Computed values

Task: estimate the DFT (PBEsol) result for MnS2 (Pa-3) (remark: doubtful: the average over energy may be far from the value at the Fermi level itself, and can even change the other way).
Answer: average DOS within approximately ±0.4 eV of the Fermi level 0.635 states/eV per atom

Q: What does optB88-vdW give for SnGe<sub>2</sub>SiO<sub>8</sub> (Pm, #6) (remark: doubtful: it includes the strain energy of another functional's geometry)?
A: The formation energy from the elements is -1.86 eV per atom.

Q: What does DFT (PBEsol) give for a Cd<sub>In</sub> center in InGaAlP<sub>3</sub> (P3m1, #156) (+1% biaxial strain in the (0001) plane (indexed on the ordered cell), 1 in 4)?
A: The a is 3.995 angstrom, the cell parameter along the c axis is 9.678 angstrom, the doped-site bond distance d<sub>avg</sub>, averaged over the 4 nearest neighbours is 2.506 angstrom and the volumetric strain based on volume per atom is 0.302 %.

Q: What does rev-vdW-DF2 give for an ultrathin sheet of WMoS<sub>4</sub> (Pmmn, #59) (2L)?
A: The EA is 4.35 eV.

Task: estimate the DFT (PBEsol) result for a (101) slab of FeCu<sub>4</sub>Al<sub>5</sub> (P4/mmm, #123) (slab thickness = 5.7 Å) (remark: doubtful).
Answer: specific surface energy 1.90 J/m^2

Q: What does HSEsol give for a (100) slab of titanium dioxide-II (Pbcn, #60) (slab thickness = 9.1 Å)?
A: The valence band maximum below the vacuum level is 8.90 eV.
In the lab, TiO2 (anatase, I41/amd) shows an ionisation energy of 7.3 eV (valence band maximum relative to vacuum).

Q: What does DFT-LDA give for a (0001) slab of SiSn (R-3m, #166) (6.9 Å layer with hydrogen surface passivation)?
A: The slab thickness between the outermost non-H nuclei is 3.985 angstrom and the smallest separation between two non-hydrogen atoms is 2.329 angstrom.

Task: estimate the WC result for Y<sub>3</sub>InAs<sub>2</sub>Br<sub>6</sub> (Fmmm, #69).
Answer: atomic volume 30.1 Å³ per atom

Q: What does DFT (PBEsol) give for La<sub>3</sub>Pd<sub>2</sub> (R-3, #148)?
A: The formation energy from the elements is -0.61 eV per atom.

Q: What does WC give for a Vac<sub>Al</sub><sup>0</sup> center (site 2 of 5) in WMoAl<sub>10</sub> (P312, #149) (36-atom supercell)?
A: The average DOS within approximately ±0.4 eV of the Fermi level is 0.281 states/eV per atom.

Task: estimate the r2SCAN0 result for cubic CaTiO3 (Pm-3m).
Answer: theoretical band-gap energy 4.53 eV
In experiments on CaTiO3 (Pnma), the band gap is 3.6 eV (approximate).

Task: estimate the r2SCAN meta-GGA result for an Ag<sub>Cu</sub> center (site 1 of 3) in AlCu (P-1, #2) (doped with 20% silver).
Answer: average DOS within approximately ±0.4 eV of the Fermi level 0.202 states/eV per atom